Calculated properties

Crystal & Symmetry & System & Functional & Remark & Result \\
\hline
monoclinic HfO2(-111), bare & - & reaction Si2Cl6 → SiCl3* + SiCl3* (dissociative adsorption; SiCl3 = trichlorosilyl), 1.31 nm² cell & rev-vdW-DF2//r²SCAN+rVV10 & not checked against measurements & reaction energy ΔE (separated reactants → product) 0.25 eV; reaction energy from separated reactants to product at the most stable site found -2.70 eV \\
amorphous mixed oxide of indium, gallium and zinc in the atomic proportions 2:3:1 & - & O atom (bonded to 3 In; 3.25 Å from the defect) at an O vacancy (charge 0; the missing O was bonded to 2 In and 2 Ga; nearest metals In at 1.9 Å, Ga at 1.9 Å, Ga at 2.4 Å, In at 2.4 Å and In at 3.6 Å) & LAK on r²SCAN geometries & such values missed their lab check; a learned potential made the glass & ¹⁷O quadrupole coupling constant (C_Q) 5.05 MHz \\
Rh(111)/Pca2_1-Hf0.5Zr0.5O2(111)/Rh(111) junction in short circuit & - & 6 cation planes thick, ordered alloy, fcc Rh strained to fit the film, abrupt single-domain model, polarization counted from cubic fluorite, with 1/2 O removed and 1/2 F added for each outermost cation at its top interface, polarized toward the top interface & RPBE on r²SCAN+rVV10 geometries & not checked against measurements & shift in the top-electrode electron injection barrier, referenced to the stoichiometric interface -0.15 eV \\
a shorted capacitor of polar (Pca21) Hf0.5Zr0.5O2 (001) between RuAl(110) electrodes & - & 8 cation planes thick, ordered alloy, CsCl-type RuAl strained to fit the film, abrupt single-domain model, polarization counted from cubic fluorite, with 1/2 O removed and 1/2 N added for each outermost cation at its top interface, polarized away from the top interface & PBEsol on r²SCAN+rVV10 geometries & not checked against measurements; includes any change in the interface's reconstruction & energy change from the stoichiometric interface (relative to O2 and N2 at 0 K, uncorrected) 2.30 eV per O replaced \\
reaction Ni(CH2CHCH2)(Cp)* → Ni(Cp)* + CH2CHCH2* on Ni/Si-terminated NiSi(111) precovered with 2.6 H per nm² & - & 1.16 nm² cell & rev-vdW-DF2 & this method missed its lab check on clean surfaces' barriers; the barrier may be too high, as the path starts above the reactants' lowest state; the layer rearranges into a higher form than its reference, and a lower one may exist & apparent activation energy relative to the gas-phase reactant -0.35 eV; transition-state energy relative to that on the clean surface, both referenced to the gas phase 1.09 eV \\
monoclinic (P21/c) HfO2 with Sc on 12.5% of the cation sites and compensating vacancies on 3.12% of the O sites & - & clamped to the polar phase's (111) plane at +2% biaxial strain, in its own lowest orientation, one quasi-random Hf28Sc4O62 cell & HSE06 on r²SCAN+rVV10 geometries & not checked against measurements & calculated band gap (counting any defect levels) 5.2 eV \\
3C-gallium(III) phosphide & - & complex of a substitutional Mg impurity at the Ga site and a substitutional S impurity at the P site, in its lowest form at each charge & DD-r²SCAN & not checked against measurements & lowest eigenvalue of the elastic dipole tensor in charge state 0 (positive for lattice expansion) 3.4 eV; second-largest principal component of the elastic dipole tensor for charge state 0 (positive if the defect expands the lattice) 4.3 eV; largest eigenvalue of the defect force-dipole tensor at charge 0 (positive when the defect expands the lattice) 4.3 eV \\
initially clean Si(100)-p(2×2) with buckled dimers after adsorption of 6.8 I atoms per nm² & - & removal of one surface atom as SiI(g), 1.18 nm² cell & HSE06//r²SCAN+rVV10 & not checked against measurements; an upper bound & minimum removal energy over the sites sampled, any ligands coming from the surface 5.12 eV \\
2H-MoTe2 (P63/mmc) substitutionally doped with antimony to 2.6×10²⁰ cm⁻³ (1% of the tellurium sites) & - & bulk layered crystal, periodic array of neutral dopants, at the undoped r2SCAN+rVV10 lattice, no spin-orbit coupling & TASK on r²SCAN+rVV10 geometries & not checked against measurements & ΔE_VBM (doped minus undoped, host cores aligned) 0.037 eV; fraction of spectral weight preserved at the valence band edge 94 %; Sb-projected weight of the valence-band edge 2.8 %; change in CBM energy due to doping, with the host atom cores as reference 0.010 eV; band-unfolding weight of the CBM state 99 %; antimony character of the conduction band edge 0.1 % \\
Si vacancy near the Si3N4/Si(111) interface & - & 0.7 Å into the Si from interface 1, at a site bonded to 1 N + 3 Si & HSE & one site in one model; a nearby site is lower; a lower state of another sort isn't counted; the defect moves or rebonds away from this site; includes a wider rearrangement of the stack; this method missed its lab check; includes rebonding & unrelaxed charge transition level (+1 → 0, initial-state geometry) with respect to the valence band top of Si 1.22 eV; relaxation energy after the vertical transition from charge +1 to 0 0.72 eV; configuration-coordinate difference ΔQ between the +1 and 0 charge states 11.4 amu^½ Å \\
h-boron nitride & P6_3/mmc, #194 & substitutional Mg impurity at the B site, net spin 1 μB at charge 0 and 0 μB at charge -1 & HISS & it has rearranged away from the named sites; such values missed their lab check & FWHM at 0 K of the luminescence from electron capture by a centre of charge 0 0.58 eV; PL band width W(0 K) for hole capture by the -1 state 0.53 eV \\
orthorhombic (Pca2_1) Hf0.5Zr0.5O2(111) ferroelectric capacitor with Ru(0001) electrodes at zero bias & - & 6 cation planes thick, ordered alloy, hcp Ru strained to fit the film, abrupt single-domain model, polarization counted from cubic fluorite, with In in place of all the outermost cations and 1/2 O removed for each outermost cation at its top interface, polarized toward the top interface & r²SCAN+rVV10 & not checked against measurements & out-of-plane electric field in the film (negative when opposite to the polarization) 6.9 MV/cm \\
wurtzite ZnO with 8.33% Cd on the cation sublattice & - & (0001) film at -3% biaxial strain, one quasi-random Zn44Cd4O48 cell, lowest unconstrained path found for polarization reversal in 48 formula units & r²SCAN+rVV10 & not checked against measurements & polarisation switching barrier 76.4 meV per formula unit \\
Si2CN4 & Aea2 & interstitial Fe & DD-RSH-CAM & a lower state may be missing; less sure for a partly filled d or f shell; a charge may not be stable; the carriers may be the host's own; this method missed its lab check & (2+/3+) level relative to the valence band maximum 0.01 eV; (2+/3+) level's depth below the conduction band minimum 7.45 eV; (4−/3−) level relative to the valence band maximum 7.17 eV; (4−/3−) level's depth below the conduction band minimum 0.29 eV \\
alpha-aluminum oxide & - & complex of a substitutional Hf impurity at the Al site and a vacancy on the Al sublattice, charge 0, spin 1, about C1 symmetry, nucleus: Al with 6 O at 1.84 to 1.99 Å, 3.38 Å from the atom with the most spin & PBEsol on HSE06 geometries & the isotropic part lacks core polarization & ²⁷Al isotropic hyperfine coupling constant -8.37 MHz; axial part b of the aluminum-27 hyperfine interaction (A∥ = A_iso + 2b) 0.41 MHz \\
wet-chemical scission of the germanium silicate model compound GeF3–OSi(OH)3 at its Ge–O bond by aqueous H2O2 along a pathway that conserves the O–O bond & - & 3 further explicit waters, etchant at 1 mol/L, an alternative to the lowest path found, associative path & PBE0-D3(BJ)/SMD//B3LYP-D4 & this method missed its lab check; rough, as a constrained structure stands in for a saddle & Gibbs energy of activation at 25 °C taken as the largest increase from the reactants or any preceding minimum 42.8 kJ mol⁻¹ \\